DFT results

crystal & space group & case & functional & remark & average surface stress (f$_{xx}$ + f$_{yy}$)/2 (positive in tension) [N/m] \\
\hline
alpha-NbO2 & I41/a & (100) surface, ending in O over O and Nb & r²SCAN & - & 0.2 \\
α-NaFeO2-type SrHfN$_{2}$ (21$\bar{3}$4) & - & SrHfN$_{2}$ termination above SrHfN$_{2}$ & r²SCAN & - & 0.8 \\
WO3 & P4/nmm & (101) surface, ending in half a plane of O over O & r²SCAN & - & -0.5 \\
AgCuSnTe$_{3}$ (001) & P2$_{1}$/m & AgTe$_{2}$ termination above Sn & r2SCAN+rVV10 & - & 0.4 \\
CuScZrS$_{4}$ (101) & Imma & a half-occupied layer of Zr termination above Cu & r²SCAN & - & -0.5 \\
enargite Cu$_{3}$AsS$_{4}$ (110) & - & CuS termination above CuS and CuS & r²SCAN & - & -0.4 \\
LaMo$_{6}$Se$_{8}$ (01$\bar{1}$2) & R$\bar{3}$ & a half-occupied layer of Se termination above Mo & r²SCAN & - & 0.9 \\
AgTaO(SeO$_{3}$)$_{2}$ (110) & Cmcm & O termination above a half-occupied layer of Ag, Se and 3 O & r2SCAN+rVV10 & - & -0.2 \\
AgSbTe$_{2}$ (10$\bar{1}$1) & R$\bar{3}$m & a half-occupied layer of Ag termination above Te & r2SCAN+rVV10 & - & -0.9 \\
Ba6Bi3O2 & I4/mmm & (001) surface, ending in Ba over Bi & r2SCAN+rVV10 & - & 0.2 \\
SrSbSe2F & P4/nmm & (100) surface, ending in SrSbSe2F over SrSbSe2F & r2SCAN+rVV10 & - & 0.6 \\
GaV$_{4}$S$_{8}$ (100) & F$\bar{4}$3m & 4 S termination above 2 V & r²SCAN & - & 1.3 \\
Sc$_{3}$AsP$_{2}$ (10$\bar{1}$0) & P$\bar{3}$m1 & Sc (out of ScP) termination above P (out of ScP) and ScAs & r²SCAN & - & -0.2 \\
Sc$_{6}$AsO$_{12}$ (14$\bar{5}$0) & R$\bar{3}$ & 2 O termination above Sc$_{6}$AsO$_{8}$ & r²SCAN & - & 1.7 \\
NaCl-type YAs (111) & - & a half-occupied layer of Y termination above As & r²SCAN & - & -1.0 \\
(001)-oriented Ag2RuF8 surface & C2/m, no. 12 & terminated by AgF2 over 2 F & r²SCAN & - & 0.5 \\
Zr$_{5}$C$_{3}$N$_{2}$ (10$\bar{1}$10) & R$\bar{3}$m & Zr$_{5}$C$_{3}$N$_{2}$ termination above Zr$_{5}$C$_{3}$N$_{2}$ & r²SCAN & - & 2.4 \\
CaMg$_{4}$Au (001) & Pmma & Ca termination above 2 Mg & r²SCAN & - & 0.5 \\
BaSn$_{2}$Sb$_{2}$ (01$\bar{1}$2) & R$\bar{3}$m & Sn termination above Sb & r2SCAN+rVV10 & - & 0.2 \\
YHf$_{2}$Sn (010) & Cmcm & Y termination above Sn & r²SCAN & - & 0.9 \\
PuCl$_{3}$ (10$\bar{1}$0) & P6$_{3}$/m & Cl termination above Cl and Pu & r²SCAN & - & 0.6 \\
C$_{11}$H$_{10}$Cl$_{2}$CuIN$_{2}$S$_{2}$ (010) & P$\bar{1}$ & H termination above S, C and CHS & r2SCAN+rVV10 & - & 0.1 \\
Bi2Nb3S6 & P63/mcm & (10-10) surface, ending in half a plane of NbS2 over BiNbS2 & r²SCAN & - & 0.0 \\
HfNb2C2 & Immm & (001) surface, ending in half a plane of Hf over C & r²SCAN & - & 1.0 \\
Nb$_{3}$Bi (110) & Pm$\bar{3}$n & a half-occupied layer of Bi termination above Nb & r²SCAN & - & 3.1 \\
IrSb & P63/mmc & (10-10) surface, ending in Sb over 2 Ir & r²SCAN & - & 0.2 \\
Ce$_{3}$B$_{2}$N$_{4}$ (001) & Immm & Ce termination above 2 N & r²SCAN & - & 0.8 \\
ScMnAsO & P4/nmm & (102) surface, ending in MnO over As & r²SCAN & - & 1.6 \\
Y2Zn3Ge & Fmmm & (111) surface, ending in ZnGe over 2 Y & r²SCAN & - & 0.7 \\
Cu2CdGeS4 & I-42m & (001) surface, ending in half a plane of Cu over 2 S & r²SCAN & - & -0.1 \\
inverse perovskite Ca$_{3}$PbO (100) & - & a half-occupied layer of Ca$_{2}$O termination above CaPb & r²SCAN & The ionisation energy lies outside the usual range, so it may be wrong & 0.4 \\
HfSe$_{3}$ (110) & Cmcm & Se termination above Se and Hf & r2SCAN+rVV10 & - & 0.2 \\